Task: estimate the r²SCAN+rVV10 result for a cubic Sc3InN (100)/tetragonal NiSi3P4 (100) stack (remark: this method failed a lab check: work of separation).
Answer: work of interfacial separation 2.76 J/m2

Q: What does a dielectric-dependent hybrid with spin–orbit coupling give for Ba0.5Pb0.5Hf0.25Ti0.75O3/BiSc0.75In0.25O3 on BiSc0.75In0.25O3(001) (remark: this method failed a lab check: barrier for electrons)?
A: The conduction-band offset (BiSc0.75In0.25O3 minus Ba0.5Pb0.5Hf0.25Ti0.75O3) is 1.01 eV.

Task: estimate the r²SCAN+rVV10 with HSE06 band edges result for the orthorhombic GeSe (001)/cubic SiC2N4 (110) heterojunction.
Answer: valence-band offset (GeSe minus SiC2N4) 2.37 eV and conduction-band offset (GeSe minus SiC2N4) -1.86 eV

Task: estimate the r²SCAN+rVV10 with HSE06 band edges result for the cubic Li2Se (111)/cubic InP (111)A heterojunction, fit 3.
Answer: valence-band offset (Li2Se minus InP) -1.11 eV and conduction-band offset (Li2Se minus InP) 1.18 eV

Q: What does r²SCAN+rVV10 with HSE06 band edges give for a tetragonal MoO2 (101) contact on monoclinic Pb2O3 (10-2) (remark: this method failed a lab check: a barrier's change between two metals on one substrate)?
A: The electron Schottky barrier is 0.109 eV and the hole Schottky barrier is 1.88 eV.

Q: What does r²SCAN+rVV10 with HSE06 band edges give for CaI2/GeSe bilayer (remark: this method failed a lab check: barrier for holes)?
A: The valence-band offset (GeSe minus CaI2) is 2.13 eV.

Task: estimate the r²SCAN+rVV10 result for C2/c Lu2SiO5(20-1) on Pnma SnS(100).
Answer: work of interfacial separation 0.544 J/m2, shortest distance across the interface 2.35 Å and dipole potential step across the interface 0.0110 eV

Q: What does r²SCAN with HSE06 band edges give for Os3Y on a-SiO2 (remark: a learned potential made the glass; doubtful)?
A: The hole Schottky barrier is 5.83 eV.

Q: What does r2SCAN meta-GGA give for Zr3Ni on a-ZrO2 (remark: a learned potential made the glass)?
A: The vacuum work function of the electrode cleaved from the insulator is 3.52 eV and the work of adhesion Wad for rigid separation is 3.93 J/m2.

Q: What does r²SCAN+rVV10 give for Cu(111) on LiTaO3(10−10) (lithium niobate structure)?
A: The interfacial distance is 1.93 Å.

Q: What does r²SCAN+rVV10 with HSE06 band edges give for the sodalite-type Ca4Al6O13 (100)/orthorhombic Ba5Sb4 (100) heterojunction?
A: The valence-band offset (Ca4Al6O13 minus Ba5Sb4) is -3.54 eV and the conduction-band offset (Ca4Al6O13 minus Ba5Sb4) is 1.34 eV.

Task: estimate the r²SCAN+rVV10 with HSE06 band edges result for the tetragonal CuGaS2 (101)/hexagonal MoTe2 (0001) heterojunction.
Answer: valence-band offset (CuGaS2 minus MoTe2) -0.256 eV and conduction-band offset (CuGaS2 minus MoTe2) 0.720 eV

Q: What does r²SCAN+rVV10 give for Pmmn Cu3Ge(001) on P-3m1 Pr2O2S(01-11)?
A: The shortest distance across the interface is 1.91 Å and the dipole potential step across the interface is 1.04 eV.

Task: estimate the r²SCAN+rVV10 result for Fm-3m Au(100) on P4/nmm LaOF(001) (remark: this method failed a lab check: work of separation).
Answer: work of interfacial separation 0.569 J/m2

Q: What does r²SCAN+rVV10 with HSE06 band edges give for a cubic Ba3SnO (110) contact on orthorhombic ScAlN2 (110) [wurtzite (10-10)] (remark: this method failed a lab check: a barrier's change between two metals on one substrate)?
A: The electron Schottky barrier is 1.04 eV and the hole Schottky barrier is 3.17 eV.

Task: estimate the r2SCAN meta-GGA result for CoGe2 (Cmce).
Answer: ΔHf -0.01 eV atom⁻¹